r2SCAN+rVV10 run on orthorhombic strontium hafnium titanium oxide Sr4HfTi3O12(001) slab in Cmmm, orthorhombic finished: specific surface energy = 1.39 J m-2
r2SCAN+rVV10 run on BaAg2SiS4 in I222, (011) surface finished: specific surface energy = 0.63 J m-2
DFT (r2SCAN) run on Zr2Co in I4/mcm, (332) surface finished: specific surface energy = 1.92 J m-2
DFT (r2SCAN) run on orthorhombic scandium silicide ScSi(110) slab in Pnma, orthorhombic finished: specific surface energy = 1.45 J m-2
r2SCAN+U run on orthorhombic thallium iron molybdenum oxide TlFeMo2O8(101) slab in Pnma, orthorhombic finished: specific surface energy = 0.23 J m-2
DFT (r2SCAN) run on A15 V3Co(221) slab, ISPIN = 1 finished: specific surface energy = 3.35 J m-2
DFT (r2SCAN) run on Hf2Pt3Zn in P4mm, (112) surface finished: specific surface energy = 1.86 J m-2
r2SCAN+rVV10 run on orthorhombic cadmium beryllium sulfide Cd3BeS4(230) slab in Pmn21, orthorhombic finished: specific surface energy = 0.57 J m-2
DFT (r2SCAN) run on monoclinic barium silver oxide Ba6AgO2(30-2) slab in C2/m, monoclinic finished: specific surface energy = 0.34 J m-2
DFT (r2SCAN) run on ZnGa2GeN4 in Pmn21, (230) surface finished: specific surface energy = 1.81 J m-2
DFT (r2SCAN) run on tetragonal intermetallic Ta2Co(001) slab in I4/mcm, tetragonal, ISPIN = 1 finished: specific surface energy = 3.01 J m-2
DFT (r2SCAN) run on CuAu-ordered InGaSb2(210) slab finished: specific surface energy = 0.54 J m-2
DFT (r2SCAN) run on Cu7Ag in Fm-3m, (331) surface finished: specific surface energy = 1.56 J m-2
DFT (r2SCAN) run on tetragonal tantalum nitride Ta4N5(130) slab in I4/m, tetragonal finished: specific surface energy = 1.57 J m-2
r2SCAN+rVV10 run on cubic Rb2HgAsI6(111) slab in Fm-3m, cubic finished: specific surface energy = 0.13 J m-2
r2SCAN+rVV10 run on tetragonal Cd5TeS4(132) slab in I-4, tetragonal finished: specific surface energy = 0.52 J m-2
DFT (r2SCAN) run on Cu13Al3 in Amm2, (122) surface finished: specific surface energy = 1.65 J m-2
r2SCAN+U run on rhombohedral BiFeO3(11-20) slab in R3c, rhombohedral finished: specific surface energy = 1.14 J m-2
DFT (r2SCAN) run on monoclinic CaYAlSiO6(111) slab in Pc, monoclinic (remark: may be polar) finished: specific surface energy = 1.74 J m-2
r2SCAN+rVV10 run on Ca3BiN in P63/mmc, (21-30) surface (remark: may be polar) finished: specific surface energy = 1.09 J m-2
DFT (r2SCAN) run on Ti3GaC4 in Pm-3m, (100) surface finished: specific surface energy = 1.47 J m-2
r2SCAN+rVV10 run on orthorhombic Cu2ZnSiTe2Se2(001) slab in Fmm2, orthorhombic finished: specific surface energy = 0.54 J m-2
DFT (r2SCAN) run on orthorhombic calcium gallium germanide Ca2Ga3Ge(012) slab in Pmm2, orthorhombic finished: specific surface energy = 0.84 J m-2
DFT (r2SCAN) run on CsAs3O8 in P-3, (0001) surface (remark: may be polar) finished: specific surface energy = 1.22 J m-2